Q: What does optB88-vdW//rev-vdW-DF2 give for N₂H₄ on the (0001) face of ruthenium precovered by 1,3-cyclohexadiene at 1.9 per nm² (1.59 nm² cell, chd: 1,3-cyclohexadiene) (remark: the same calculation in rev-vdW-DF2 missed its lab check on clean surfaces; the clean surface's cell may differ in width)?
A: The change in adsorption energy from the clean surface (positive if weaker) is 0.39 eV.